Calculated properties

| Formula | Symmetry | System | Functional | Remark | E_f [eV] |
|---|---|---|---|---|---|
| α-aluminium trifluoride | R-3c, no. 167 | Al_i[0], F-rich case, periodic cell with 32 atoms | r2SCAN+rVV10 | doubtful: it includes the strain energy of another functional's geometry | 23.32 |
| Na3LiAl4O8 | C2, no. 5 | V_Al[0] (site 1 of 3), supercell size: 32 atoms, reference: pure elements | PBE+D4 | doubtful: it includes the strain energy of another functional's geometry | 12.29 |
| alpha-tungsten monocarbide | - | V_W[0], C-rich case, periodic cell with 36 atoms | DFT-PBEsol | - | 6.34 |
| rock-salt LiBr | Fm-3m | neutral Br vacancy, 54-atom cell, Br-rich | DFT (r2SCAN) | - | 4.58 |
| Y3Sc2InP6 | P3m1, no. 156 | P_Y[0] (site 3 of 3), supercell size: 48 atoms, reference: pure elements | DFT (r2SCAN) | - | 5.26 |
| cadmium monoxide | Fm-3m, no. 225 | V_Cd[0], O-rich case, periodic cell with 32 atoms | SevenNet-l3i5 (machine-learned potential) | - | 0.87 |
| antifluorite dimagnesium germanide | - | Ge_Mg[0], Ge-rich case, periodic cell with 24 atoms | MACE-MPA-0+D3(BJ) (machine-learned potential) | - | 1.01 |
| SbBN2 | P-3m1, no. 164 | V_B[0], supercell size: 32 atoms, reference: pure elements | DFT (LDA) | doubtful: it includes the strain energy of another functional's geometry | 5.49 |
| GeSi2N4 | Imma | neutral Si vacancy (4-fold site), 56-atom cell, from the pure elements | DFT-PBE | - | 9.99 |
| TiHfCN | R3m | neutral N interstitial, 28-atom cell, from the pure elements | PET-OMAD-S (machine-learned potential) | - | 2.65 |
| willemite-II trisilicon tetranitride | - | V_Si[0], Si-rich case, periodic cell with 28 atoms | DFT (r2SCAN) | doubtful: it includes the strain energy of another functional's geometry | 10.45 |
| CaAg | Cmcm, no. 63 | V_Ca[0], Ca-rich case, periodic cell with 24 atoms | DFT-PBE | - | 1.86 |